Benchmark for YbSBr (Pmmn)

Density. Calculations give 5.65 g/cm³ with r²SCAN+rVV10. Experiment gives 5.6 g/cm³ (FeOCl type, X-ray density).